Simulation summary

Calculations on LiDyPd4 in F-43m (-2.25% biaxial strain in the (001) plane, other dimensions held) with GGA-PBEsol yield a nearest-neighbor distance averaged over all atoms of 2.714 angstrom, a minimum first-shell distance around Pd of 2.560 angstrom and a longest Pd–X distance (X = first-shell neighbor) of 2.605 angstrom.
With GGA-PBE, we obtain for a nanosheet of WTaTe4 (under an in-plane biaxial strain of +1.5%) a nearest-neighbor distance averaged over all atoms of 2.789 angstrom, a vertical height h between the lowest and highest atoms of 4.260 angstrom, a minimum first-shell distance around Ta of 2.776 angstrom and a longest Ta–X distance (X = first-shell neighbor) of 2.979 angstrom.
Calculations on CsRbI8 in No. 7 ((001) biaxial strain, ε∥ = +2%, ε⊥ = 0) with GGA-PBE yield a nearest-neighbor distance averaged over all atoms of 3.107 angstrom, a minimum first-shell distance around I of 2.833 angstrom and a longest I–X distance (X = first-shell neighbor) of 3.274 angstrom.
Calculations on CoCu2 in No. 164 (in the PtCu2 lattice) with GGA-PBE yield a nearest-neighbor distance averaged over all atoms of 2.620 angstrom and an average distance from the Co site to its 12 nearest neighbors of 2.663 angstrom.
Calculations on LaCu2InO4 in No. 12 ((001) biaxial strain, ε∥ = +2%, ε⊥ = 0) with GGA-PBE yield a nearest-neighbor distance averaged over all atoms of 1.971 angstrom, a minimum first-shell distance around In of 2.216 angstrom and a longest In–X distance (X = first-shell neighbor) of 2.335 angstrom.
With GGA-PBEsol, we obtain for WMoSi4 in P2 (+3% biaxial strain in the (001) plane, other dimensions held) a nearest-neighbor distance averaged over all atoms of 2.574 angstrom, a minimum first-shell distance around Si of 2.565 angstrom and a longest Si–X distance (X = first-shell neighbor) of 2.769 angstrom.
With GGA-PBEsol, we obtain for zinc-blende TaC (under +2.25% shear between [001] and [110]) a nearest-neighbor distance averaged over all atoms of 2.069 angstrom, a minimum first-shell distance around C of 2.069 angstrom and a longest C–X distance (X = first-shell neighbor) of 2.080 angstrom.
Calculations on BaCaTi2O6 in No. 225 (in the BaSrTi2O6 lattice) with GGA-PBEsol yield a nearest-neighbor distance averaged over all atoms of 2.129 angstrom and an average distance from the Ca site to its 12 nearest neighbors of 2.781 angstrom.